Calculated properties

PBEsol gives ScAuAg (#107) a resistivity at 300 K of 9.8 μΩ cm. r2SCAN predicts that V6CN2 (#162) has a resistivity at 300 K of 31.1 μΩ cm. r2SCAN predicts that Zr2Si (#140) has a resistivity at 300 K of 20.2 μΩ cm. Experimentally, it has a resistivity of 49.4 μΩ cm (tetragonal). r2SCAN predicts that CuAsS (#31) has a resistivity at 300 K of 35.2 μΩ cm.